Formula, Space group, Case, Functional, Remark, Result
intermetallic Ta₄Pt, I4/m, "neutral point defect v_Pt, simulation box of 25 atoms", r2SCAN, -, "near-Fermi-level density of states (DOS, window half-width ≈ 0.4 eV) 0.763 states/eV per atom"
IrPd3Al4, R3, "In substituting for Al (next to 6 Al, 2 Ir and 5 Pd), 1 in 16", HSE06, -, "near-Fermi-level density of states (DOS, window half-width ≈ 0.4 eV) 0.316 states/eV per atom"
copper aluminum selenide CuAl₂Se₄, I4̄2m, "point defect As_Se, 1 in every 20 substituted", LDA, -, "near-Fermi-level density of states (DOS, window half-width ≈ 0.4 eV) 0.410 states/eV per atom"
Zr4NiGa, I422, -, r2SCAN, -, "near-Fermi-level density of states (DOS, window half-width ≈ 0.4 eV) 1.060 states/eV per atom"
intermetallic Mg₃Zn₈Al, R3m, "point defect Ca_Mg (next to 1 Al, 3 Mg and 12 Zn), x_Ca = 8.33%", r2SCAN+D4, doubtful, "near-Fermi-level density of states (DOS, window half-width ≈ 0.4 eV) 0.264 states/eV per atom"
intermetallic YAl₆, P4/nbm, "point defect La_Y, 1 in every 4 substituted", optB88-vdW, -, "near-Fermi-level density of states (DOS, window half-width ≈ 0.4 eV) 0.281 states/eV per atom"
titanium chromium aluminum carbide Ti₂Cr₂AlC₃, P6₃/mmc, "point defect Hf_Ti, x_Hf = 8.33%", r2SCAN, -, "near-Fermi-level density of states (DOS, window half-width ≈ 0.4 eV) 0.396 states/eV per atom; spin polarization near the Fermi level 29.72 %; net spin magnetisation per cell 21.95 μ_B; maximum site-projected spin moment 1.993 μ_B"
zirconium titanium arsenide ZrTiAs₂, P6₃mc, "point defect Mn_Ti, 1 in every 8 substituted", HSE06, -, "near-Fermi-level density of states (DOS, window half-width ≈ 0.4 eV) 0.346 states/eV per atom; spin polarization near the Fermi level 3.42 %; net spin magnetisation per cell 4.537 μ_B; maximum site-projected spin moment 4.291 μ_B"
δ-Pd₂Al₃, -, "point defect Co_Pd, 1 in every 18 substituted", r2SCAN, "doubtful: the average over energy may be far from the value at the Fermi level itself, and can even change the other way", "near-Fermi-level density of states (DOS, window half-width ≈ 0.4 eV) 0.232 states/eV per atom"
Y₈As₃Te₄Se, R3̄m, "neutral point defect v_Y (next to 3 As and 3 Te), simulation box of 32 atoms", LDA, -, "near-Fermi-level density of states (DOS, window half-width ≈ 0.4 eV) 0.347 states/eV per atom"
2Ha-tantalum diselenide, -, -, TM, -, "near-Fermi-level density of states (DOS, window half-width ≈ 0.4 eV) 0.643 states/eV per atom"
Y2BiTe, R-3m, "I substituting for Te, 1 in 7", r2SCAN+rVV10, -, "near-Fermi-level density of states (DOS, window half-width ≈ 0.4 eV) 0.442 states/eV per atom"
niobium monosulfide (NbS), P3m1, "point defect Co_Nb, 1 in every 18 substituted", HSE06, -, "near-Fermi-level density of states (DOS, window half-width ≈ 0.4 eV) 0.429 states/eV per atom"
intermetallic Ca₄RhPd₃, P4/mmm, -, rev-vdW-DF2, -, "near-Fermi-level density of states (DOS, window half-width ≈ 0.4 eV) 0.405 states/eV per atom"
Ti4Ag3, I4/mmm, -, optB88-vdW, -, "near-Fermi-level density of states (DOS, window half-width ≈ 0.4 eV) 0.723 states/eV per atom"
Ge₃Si₆C, Imm2, "neutral point defect v_Ge (site 3 of 3), simulation box of 50 atoms", MVS, "doubtful: the average over energy may be far from the value at the Fermi level itself, and can even change the other way", "near-Fermi-level density of states (DOS, window half-width ≈ 0.4 eV) 0.032 states/eV per atom"